According to DFT-PBEsol, LiAgSe (lithium silver selenide) (space group #67) has a mean clamped-ion dielectric constant of 6.262 and a directionally averaged long-wavelength refractive index of 2.502.
At the DFT-PBEsol level, β-NbBiO₄ shows a mean clamped-ion dielectric constant of 6.594 and a directionally averaged long-wavelength refractive index of 2.568.
At the r²SCAN+D4 level, CdSe (cadmium selenide) (space group #136) (remark: doubtful) shows a mean clamped-ion dielectric constant of 6.061 and a directionally averaged long-wavelength refractive index of 2.462. In the lab, CdSe (P63mc) shows a refractive index of 2.65 (at 589 nm). In the lab, CdSe (wurtzite, P63mc) shows an electronic permittivity of 6.1 (directional average).
At the DFT-PBEsol level, BiMgS₂I (space group #12) (remark: doubtful: differences from other cells or methods may come from unequal k-meshes, smearings or other settings) shows a mean clamped-ion dielectric constant of 8.479.